Calculated properties

When an O atom (bonded to 4 Zn; 3.76 Å from the defect) at an O vacancy (charge +2; the missing O was bonded to 4 Zn; nearest metals Zn at 2.1 Å, Zn at 2.4 Å, Zn at 2.5 Å, Zn at 3.1 Å and Zn at 3.2 Å) in amorphous ternary oxide containing indium and zinc in a mole ratio of 1 to 5 is calculated with LAK on r2SCAN geometries (remark: such values missed their lab check; a learned potential made the glass; includes a lasting rearrangement of the glass), the ¹⁷O NMR quadrupolar coupling parameter C_Q is -2.40 MHz.

We ran r2SCAN on Ag on Zr's site in monoclinic ZrO2 in P21/c (net spin 1 μB at charge +2 and 0 μB at charge +1, in a metastable form at charge +1) (remark: the same atoms are lower as another defect; one charge would lose its carrier to a band; the host itself traps this carrier about as well; this method missed its lab check) and found that its charge-state transition level (+2/+1) referenced to the VBM is -0.25 eV and its charge-state transition level (+2/+1) under the CBM is 4.41 eV.

When a C atom (in C8H11O2Si; bonded to H and 2 C; one of 5 alike) of the adsorbed product of the step N-H* + SiPh(OMe)3 → N-SiPh(OMe)2* + MeOH on β-Si₃N₄(0001) surface with 6.0 NH₂ and 6.0 NH groups per nm² (adsorbed at an areal density of 0.67/nm²) is calculated with HSE06 ΔSCF on r2SCAN+rVV10 geometries (remark: not checked against measurements; the product may have lower forms), the core-level C 1s binding-energy shift (relative to C bonded to H and 2 C in gaseous SiPh(OMe)3, a mean over 2 such atoms) is -1.11 eV.

When adsorbed Pt atom (Pt_ad) on free-standing monolayer 1T-ZrS₂ is calculated with r2SCAN+rVV10, the q at EF = E_VBM + Eg/2 is 0.00 e.

When Mn substituting for Si at the coincidence interface of tetragonal MoSi₂(110) with β-Si₃N₄(0001) (Γ = 1/0.53 atoms/nm², 3:1 interface supercell, twisted by 29.9°, Si₃N₄ lattice strained 3.1% and 2.8%) is calculated with RPBE (remark: not checked against measurements; an idealized interface, with no sites tried inside the Si3N4), the minimum segregation energy over all sites, relative to a substitutional site in bulk MoSi₂ (negative if bound) is -1.19 eV.

We ran optB86b-vdW on a PtSSe (Se-Pt-S from the bottom) on SnS₂ bilayer as its top layer slides from the AbC AbC into the AbC BcA stacking (anion positions in capital letters, lowest plane first, strained to remove the lattice mismatch) (remark: not checked against measurements) and found that its lattice const. is 3.646 angstrom, its change in electrostatic potential difference across the slab (vacuum above minus vacuum below) is 81.2 mV and its switchable out-of-plane polarization P_2D (half the absolute change in dipole per area) is 0.359 pC/m.

We ran LAK on r2SCAN geometries on a Ga atom (bonded to 4 O at 1.81 to 1.90 Å) (the lower in coupling of 2 such) in amorphous ternary oxide containing indium and gallium in a mole ratio of 1 to 5 (non-defective cell, melt-quench realization 3) (remark: such values missed their lab check; a learned potential made the glass) and found that its ⁷¹Ga quadrupolar coupling constant C_Q is -23.5 MHz.

We ran HSE06 on a near-interface Ga dangling bond (three N neighbours) with an extra S, SiO₂ on polar-face GaN (depth 0.7 Å in the GaN, Ga-polar (0001) face against SiO₂, interface 1) (remark: one site in one model; one charge is only metastable; a lower structure may be missing; the passivant also bonds to other atoms; the passivant doesn't stay bonded at the defect; the defect moves or rebonds away from this site; its rebonding leaves an atom further out short of a bond; its depth differs with its charge; this method missed its lab check) and found that its Et − Ev (+5/+1), GaN is -0.15 eV.

When the reaction SnH4(g) + H* → SnH3* + H2(g) (exchange with a surface group; the two bonds swap partners) at a surface Sn atom next to Ge on Ge(001)-(2×1):H (surface supercell of 2.56 nm²) is calculated with HSE06-D3(BJ)//r2SCAN+rVV10 (remark: not checked against measurements), the activation energy from the adsorbed state is 1.28 eV, the TS energy vs. separated reactants is 0.90 eV, the ΔE‡_rev (adsorbed products) is 1.90 eV and the max(Ej − Ei) over all states i and later states j of the reaction path, including the desorbed state is 1.28 eV.

We ran G0W0@ωB97X-D3(BJ)//ωB97X-D3(BJ) on gaseous InCl2(StBu) (name: (tert-butanethiolato)dichloroindium) (remark: not checked against measurements) and found that its electron binding energy of occupied level 20, numbered downward from the highest with degenerate levels taken together is 26.0 eV and its electron binding energy of occupied level 21, numbered downward from the highest with degenerate levels taken together is 26.4 eV.

We ran HSE06 on a substitutional Ta impurity at the Cd site in cubic CdMg₃Te₄ in #215 (ordered alloy) and found that its no-phonon line energy for hole trapping by the defect in charge state 0 is 2.13 eV, its E_rel (h⁺ capture at q = 0) is 0.24 eV, its mean energy of the phonons coupled to hole capture by a centre of charge 0 is 27 meV, its lower bound on the electron–phonon coupling strength (Huang–Rhys S) for hole capture at defect charge 0 is 8.8, its classical hole capture barrier from the configuration coordinate diagram (initial charge 0) is 3.80 eV and its emission peak energy for radiative hole capture in charge state 0 is 1.90 eV.

When an In atom (bonded to 5 O and 1 H; to 6 O without the defect; 1.98 Å from the defect) at an O vacancy holding one H (charge +1; as H on metal; the missing O was bonded to 3 In; nearest metals In at 2.0 Å, In at 2.1 Å, In at 2.3 Å, Zn at 2.8 Å and Ga at 3.3 Å) in amorphous phase of In-Ga-Zn-O with 3:1:1 cation stoichiometry is calculated with r2SCAN (remark: not checked against measurements; a learned potential made the glass; includes a lasting rearrangement of the glass; without the cell's charged background, about 0.2 eV higher per unit of positive charge; with the core hole its sign may differ), the initial-state indium 1s core-electron binding energy minus its mean value in the film without defects is 0.12 eV and the defect-induced initial-state shift in the In 1s binding energy of the same atom is 0.41 eV.

We ran harmonic transition-state theory on r2SCAN+rVV10//rev-vdW-DF2 on the reaction WOF4* → WOF3* + F* on Si-terminated tetragonal WSi2(112) precovered with 7.2 H per nm² (1.24 nm² cell) (remark: the same calculation in rev-vdW-DF2 missed its lab check on clean surfaces' barriers; the barrier may be too high, as the path starts above the reactants' lowest state; the layer rearranges into a higher form than its reference, and a lower one may exist; any barrier to entering the layer is left out; may be too fast, as any rise to the separated fragments isn't counted) and found that its log10 of the reactive sticking coefficient at 300 °C, neglecting site blocking by the layer is -5.8.

We ran HSE06 at r2SCAN's lattice on a defect pair of a substitutional Hf impurity at the Y site and an O self-interstitial in bixbyite Y₂O₃ (charge -2, C1 symmetry, local vibrational mode: the 2nd highest of 3) (remark: its lab check passed, but had no case like this; may lie within the host's longitudinal optical band) and found that its harm. freq. is 640 cm-1.

When an O atom (bonded to 3 In at 2.09 to 2.24 Å) in amorphous In-Ga-Zn oxide (In:Ga:Zn = 10:1:1) (defect-free, quenched sample 5) is calculated with r2SCAN with semicore states (remark: such values missed their lab check; a learned potential made the glass), the ¹⁷O NMR quadrupolar coupling parameter C_Q is 3.17 MHz.

We ran one-shot HSE06 on r2SCAN+rVV10 orbitals and geometries on a freestanding anatase (I41/amd) TiO₂ (101) slab with 6 cation layers (2×1 cell, bare, doped with 1 N for O and 1 F for O per 39 Å² cell, dopants in the second cation layer) (remark: the same calculation in r2SCAN+rVV10 missed its lab check) and found that its segregation energy (mid-slab reference, negative values favourable) is -0.026 eV per N.